First-principles data

Boltzmann equation in the hybrid HSE06 run on wolframite-type NbScO4 finished: share of the lattice thermal conductivity that is tunnelling between modes at 300 K by the Boltzmann equation in HSE06 = 5.98 %, ratio of the best direction's lattice thermal conductivity to the worst's at 300 K by the Boltzmann equation in HSE06 = 1.84, lattice thermal conductivity in its worst direction at 300 K by the Boltzmann equation in HSE06 = 5.90 W/(m K), mean width of the phonons, as a share of their frequency, at 300 K by the Boltzmann equation in HSE06 = 1.85 %, mean lattice thermal conductivity at 300 K by the Boltzmann equation in HSE06 = 8.51 W/(m K), mean lattice thermal conductivity in HSE06 at 300 K in grains of 20 nm = 4.3 W/(m K)
Boltzmann equation in the hybrid HSE06 run on Al4SiO7 [Pmn21] finished: share of the lattice thermal conductivity that is tunnelling between modes at 300 K by the Boltzmann equation in HSE06 = 5.87 %, ratio of the best direction's lattice thermal conductivity to the worst's at 300 K by the Boltzmann equation in HSE06 = 1.52, lattice thermal conductivity in HSE06 at 300 K in the worst direction = 6.36 W/(m K), mean width of the phonons, as a share of their frequency, at 300 K by the Boltzmann equation in HSE06 = 1.22 %, mean lattice thermal conductivity at 300 K by the Boltzmann equation in HSE06 = 7.81 W/(m K)
Boltzmann equation in the hybrid HSE06 run on monoclinic Sb2SiO5 [C2/c, no. 15] finished: share of the lattice thermal conductivity that is tunnelling between modes at 300 K by the Boltzmann equation in HSE06 = 12.84 %, ratio of the best direction's lattice thermal conductivity to the worst's at 300 K by the Boltzmann equation in HSE06 = 2.21, lattice thermal conductivity in its worst direction at 300 K by the Boltzmann equation in HSE06 = 2.14 W/(m K), mean width of the phonons, as a share of their frequency, at 300 K by the Boltzmann equation in HSE06 = 2.48 %, mean lattice thermal conductivity in HSE06 at 300 K = 3.05 W/(m K)
Boltzmann equation in the hybrid HSE06 run on monoclinic V3Ca2O8 [C2/m, no. 12] finished: share of the lattice thermal conductivity that is tunnelling between modes at 300 K by the Boltzmann equation in HSE06 = 12.56 %, mean width of the phonons, as a share of their frequency, at 300 K by the Boltzmann equation in HSE06 = 4.16 %
Boltzmann equation in the hybrid HSE06 run on orthorhombic PdK2Te2 [Immm, no. 71] finished: share of the lattice thermal conductivity that is tunnelling between modes at 300 K by the Boltzmann equation in HSE06 = 4.62 %, ratio of the best direction's lattice thermal conductivity to the worst's at 300 K by the Boltzmann equation in HSE06 = 3.70, lattice thermal conductivity in HSE06 at 300 K in the worst direction = 0.76 W/(m K), mean width of the phonons, as a share of their frequency, at 300 K by the Boltzmann equation in HSE06 = 3.95 %, mean lattice thermal conductivity at 300 K by the Boltzmann equation in HSE06 = 1.45 W/(m K)
Boltzmann equation in the hybrid HSE06 run on rhombohedral BeZn3S4 [R3m, no. 160] finished: share of the lattice thermal conductivity that is tunnelling between modes at 300 K by the Boltzmann equation in HSE06 = 1.70 %, ratio of the best direction's lattice thermal conductivity to the worst's at 300 K by the Boltzmann equation in HSE06 = 1.10, lattice thermal conductivity in HSE06 at 300 K in the worst direction = 15.9 W/(m K), mean width of the phonons, as a share of their frequency, at 300 K by the Boltzmann equation in HSE06 = 1.27 %, mean lattice thermal conductivity at 300 K by the Boltzmann equation in HSE06 = 16.91 W/(m K)
Boltzmann equation in the hybrid HSE06 run on CuAl5S8 [P-42m] finished: share of the lattice thermal conductivity that is tunnelling between modes at 300 K by the Boltzmann equation in HSE06 = 2.96 %, ratio of the best direction's lattice thermal conductivity to the worst's at 300 K by the Boltzmann equation in HSE06 = 2.00, lattice thermal conductivity in HSE06 at 300 K in the worst direction = 4.14 W/(m K), mean width of the phonons, as a share of their frequency, at 300 K by the Boltzmann equation in HSE06 = 1.50 %, mean lattice thermal conductivity at 300 K by the Boltzmann equation in HSE06 = 6.91 W/(m K)
Boltzmann equation in the hybrid HSE06 run on inverse spinel Fe2NiO4 [Imma, no. 74] finished: share of the lattice thermal conductivity that is tunnelling between modes at 300 K by the Boltzmann equation in HSE06 = 1.80 %, mean width of the phonons, as a share of their frequency, at 300 K by the Boltzmann equation in HSE06 = 1.39 %